{"formula": "bare Ru(0001) versus β-Si3N4(0001) with 6.0 OH and 6.0 NH per nm²", "case": "initial uptake of bis(ethylcyclopentadienyl)ruthenium after the inhibitor 3-hexyne (100 Pa; a full layer wherever it stays), precursor at 10 Pa", "xc": "transition-state theory on optB88-vdW//r²SCAN+rVV10 (no better than guessing on published processes)", "remark": "r2SCAN+rVV10 missed its lab check on sticking probabilities; first steps on ideal surfaces, not a film's selectivity; the slab has a lower form; this approach missed its lab check on selectivity; uptake on Ru(0001) is rough", "log10 of the uptake rate on Ru(0001) over that on hydroxylated Si3N4 (150 °C)": 1.8, "log10 of the uptake rate on Ru(0001) over that on hydroxylated Si3N4 (250 °C)": 0.2, "log10 of the uptake rate on Ru(0001) over that on hydroxylated Si3N4 (350 °C)": -0.9}